DFT results

- CaRu2Zn2B [P4/mmm]: r2SCAN average Bader charge of Ca 1.43 e, average Bader charge of Ru -0.43 e, average Bader charge of Zn -0.07 e, average Bader charge of B -0.44 e
- La2Pt2In [P4/mbm]: r2SCAN average Bader charge of La 1.52 e, average Bader charge of Pt -1.41 e, average Bader charge of In -0.23 e
- LiGa(NH2)4 [P21]: r2SCAN+rVV10 average Bader charge of Li 0.89 e, average Bader charge of Ga 1.70 e, average Bader charge of N -1.35 e, average Bader charge of H 0.35 e
- Nb3CuN [Cmcm]: r2SCAN average Bader charge of Nb 0.99 e, average Bader charge of Cu -1.19 e, average Bader charge of N -1.79 e
- Ba3Al4 [Immm]: r2SCAN average Bader charge of Ba 1.14 e, average Bader charge of Al -0.86 e
- La7Fe4C9 [C2/m]: r2SCAN average Bader charge of La 1.49 e, average Bader charge of Fe 0.25 e, average Bader charge of C -1.27 e
- Y2Ti2Co15 [R-3m]: r2SCAN average Bader charge of Y 1.65 e, average Bader charge of Ti 1.22 e, average Bader charge of Co -0.38 e
- SrMgPd4Sb2 [R-3m]: r2SCAN average Bader charge of Sr 1.43 e, average Bader charge of Mg 1.61 e, average Bader charge of Pd -0.76 e, average Bader charge of Sb -0.01 e